Computed values

With LDA, we obtain for chalcopyrite-type zinc silicon phosphide (+1.6% biaxial strain parallel to (001), zero out-of-plane strain) an electron band mass of 0.37 m_e. In the lab, unstrained ZnSiP2 (I-42d) shows an electron mass of 0.11 m_e.

Calculations on Li3TaS3Te (#160) with TASK yield an electron band mass of 1.98 m_e.

With HSE06, we obtain for Ba4Bi2S (I4/mmm) (at 1.5 GPa) (remark: doubtful: two programs disagree under PBEsol) an electron band mass of 0.27 m_e.

Calculations on Al6Si5 (#167) (P = 5 GPa) with SCAN yield an electron band mass of 0.23 m_e.

Calculations on Fr2TeCl6 (#225) (ε_biax = +2.4% in the (110) plane) with MGGAC (remark: doubtful) yield an electron band mass of 0.92 m_e.

With r²SCAN+rVV10, we obtain for C6H10S2 (#14) (+1.5% biaxial strain parallel to (001), zero out-of-plane strain) (remark: doubtful) an electron band mass of 0.87 m_e.

Calculations on Pb3MgS4 (#65) with LMBJ (remark: doubtful) yield an electron band mass of 0.29 m_e.

Calculations on BiSc3O6 (#148) with LDA yield an electron band mass of 1.79 m_e.

With mBJ, we obtain for CuGaTi2O6 (R3) (-3.6% biaxial strain in the (10-10) plane) (remark: doubtful) an electron band mass of 3.81 m_e.

With rVV10, we obtain for gamma-TeO2 (P212121) (+1% uniaxial strain along [001]) an electron band mass of 0.62 m_e.

Calculations on C10H10Br4N2Zn (#14) (same cell size and shape as C10H10Cl4N2Zn) with rVV10 yield an electron band mass of 3.06 m_e.

With PBEsol, we obtain for AlGa3O6 (R3) (+2% biaxial strain in the (0001) plane) an electron band mass of 0.25 m_e.

With PBEsol, we obtain for BeHg3S4 (#215) an electron band mass of 0.09 m_e.

Calculations on La2Te2S (#166) (ε_biax = -3% in the (0001) plane) with rev-vdW-DF2 yield an electron band mass of 0.40 m_e.

Calculations on InS (indium monosulfide) (#58) (+1.5% shear, axes [010] and [001]) with PBEsol yield an electron band mass of 0.24 m_e. As measured, unstrained InS (orthorhombic, Pnnm) has an electron mass of 0.4 m_e.

Calculations on Sr2SI2 (#166) with LDA (VWN) yield an electron band mass of 0.79 m_e.

With r2SCAN, we obtain for Ba2CaTe3 (#164) an electron band mass of 0.38 m_e.

Calculations on Na2ZnSnSe4 (#121) (P = 4 GPa) with PBEsol yield an electron band mass of 0.37 m_e.

Calculations on SiCl4 (silicon tetrachloride) (#217) (P = 2 GPa) with rVV10 yield an electron band mass of 0.75 m_e.

With r2SCAN, we obtain for Mg3Zn3S5Se (#1) (+2.4% uniaxial deformation along [100]) an electron band mass of 0.23 m_e.

With PBEsol, we obtain for ordered Mg0.2Zn0.8Se0.4Te0.6 (#160) (-2% uniaxial deformation along [11-20]) an electron band mass of 0.10 m_e.

Calculations on SiO2 (silica) (#182) with PBEsol yield an electron band mass of 0.57 m_e. Experiment gives SiO2 (amorphous) an electron mass of 0.5 m_e (film, tunnelling effective mass, thermally grown thin oxide, Fowler-Nordheim tunnelling).

With mBJ, we obtain for Cd4SnSe5 (#82) (same cell size and shape as Cd4ZnSe5) an electron band mass of 0.64 m_e.

Calculations on CdSiP2 (cadmium silicon phosphide) (#122) (+1.5% biaxial strain parallel to (001), zero out-of-plane strain) with HSE06 yield an electron band mass of 0.34 m_e.